DFT results

Measurements on MoSe2 (P63/mmc) find an electron mass of 0.8 m_e (monolayer). Calculations on 3R-molybdenum diselenide with PBE+D3(BJ) yield a mean electron mass of 0.56 electron masses.
With PW91, we obtain for ordered CdSe$_{0.1}$S$_{0.1}$Te$_{0.8}$ in Pm a mean electron mass of 0.06 electron masses.
Calculations on rhombohedral MoSeTe in R3m with rVV10 yield a mean electron mass of 0.49 electron masses.
With DFT-r2SCAN, we obtain for monoclinic HgSeTe$_3$Zn$_3$ in Cm a mean electron mass of 0.08 electron masses.
With DFT-r2SCAN, we obtain for monoclinic Pb$_6$S$_2$SeTe$_3$ in Cm (remark: doubtful) a mean electron mass of 0.18 electron masses.
With DFT-PBEsol, we obtain for monoclinic Cu$_2$InO$_{16}$ScW$_4$ in C2 (remark: doubtful) a mean electron mass of 1.63 electron masses.
Calculations on monoclinic MoO$_{10}$Pb$_4$W in Cm with DFT-r2SCAN yield a mean electron mass of 1.04 electron masses.
Calculations on tetragonal hafnium oxide in P4$_2$/nmc with DFT-PBEsol yield a mean electron mass of 0.84 electron masses.
Calculations on tetragonal Ge$_2$O$_8$TaY in I$\bar{4}$ with vdW-DF-C09 yield a mean electron mass of 1.15 electron masses.
Calculations on GaAl4As5 in Cm with DFT-PBE (remark: doubtful) yield a mean electron mass of 0.33 electron masses.
Calculations on rhombohedral BiSbSe$_2$Te in R3m with DFT (LDA) (remark: doubtful: the gap is so narrow that the bands may be inverted) yield a mean electron mass of 0.11 electron masses.
With DFT-PBEsol, we obtain for orthorhombic BiCa$_{12}$O$_3$P$_2$Sb$_3$ in Fmm2 a mean electron mass of 0.23 electron masses.
Calculations on monoclinic LaLu$_2$O$_6$Y in Pm with DFT-r2SCAN (remark: doubtful) yield a mean electron mass of 0.68 electron masses.
Calculations on CsAlS2 in C2/c with DFT-PBEsol yield a mean electron mass of 0.32 electron masses.
With PBE+D3, we obtain for rhombohedral CdS$_2$Sn in R3m a mean electron mass of 0.61 electron masses.
Calculations on rocksalt strontium sulfide in Fm$\bar{3}$m with DFT (LDA) yield a mean electron mass of 0.38 electron masses.
Calculations on tetragonal Cd$_2$MgTe$_4$Zn in I$\bar{4}$ with DFT-PBE yield a mean electron mass of 0.09 electron masses.
Calculations on a freestanding sheet of monoclinic MoS$_3$SeW in Cm (2 layers thick) with vdW-DF-cx yield a mean electron mass of 0.69 electron masses.
Calculations on monoclinic AlGa$_2$InO$_6$ in Cm with DFT-PBEsol yield a mean electron mass of 0.25 electron masses.
Calculations on a freestanding sheet of monoclinic Bi$_3$SbSe$_3$Te$_3$ in Cm (1L nanosheet) with PBE+D3(BJ) yield a mean electron mass of 0.10 electron masses.
Calculations on trigonal GaInS$_2$ in P$\bar{3}$m1 with r2SCAN+D3(BJ) yield a mean electron mass of 0.20 electron masses.
Calculations on a freestanding sheet of monoclinic indium monoselenide (2 layers thick) with PBE+D3(BJ) yield a mean electron mass of 0.33 electron masses.
With rev-vdW-DF2, we obtain for brucite MgH2O2 in P-3m1 a mean electron mass of 0.44 electron masses.
With DFT-PBEsol, we obtain for Zn2Sc3GaO8 in R-3m a mean electron mass of 0.31 electron masses.
With rev-vdW-DF2, we obtain for monoclinic Ge$_2$SSe$_2$Sn$_2$Te in Pm a mean electron mass of 0.35 electron masses.
With r2SCAN+D3(BJ), we obtain for a freestanding sheet of MoO$_8$TaV a mean electron mass of 1.19 electron masses.
With DFT-PBEsol, we obtain for monoclinic Al$_2$B$_3$GaN$_6$ in Cm (remark: doubtful) a mean electron mass of 0.42 electron masses.
Calculations on monoclinic AsGa$_4$In$_4$P$_7$ in Pm with DFT-PBE yield a mean electron mass of 0.05 electron masses.
With DFT-PBEsol, we obtain for PbBiSbO3S3 in P1 (remark: doubtful: the gap is so narrow that the bands may be inverted) a mean electron mass of 0.41 electron masses.
Calculations on cubic GeNi$_4$O$_8$Si in F$\bar{4}$3m with DFT-PBEsol yield a mean electron mass of 0.71 electron masses.
When SiO2 (amorphous) is measured, the electron mass is 0.5 m_e (film, tunnelling effective mass, thermally grown thin oxide, Fowler-Nordheim tunnelling). With revPBE, we obtain for alpha-cristobalite silica a mean electron mass of 0.57 electron masses.
With PBE+D3(BJ), we obtain for tetragonal AgBiBr$_2$Cs$_2$I$_4$ in I4/mmm a mean electron mass of 0.23 electron masses.